Calculated properties

amorphous InGaZnO4 cooled from the melt at 3 K/ps, O atom (bonded to 2 In and 2 Zn at 1.94 to 2.20 Å), melt-quench model no. 2, without defects / LAK on r2SCAN geometries (remark: such values missed their lab check; a learned potential made the glass) / ¹⁷O quadrupolar coupling constant C_Q: -2.43 MHz